First-principles data

compound	symmetry	theory	calculated band gap [eV]
Al4Cu	I4/m	PBE	0.0
Ta2WVGe2Si6	I4mm	revTPSS	0.0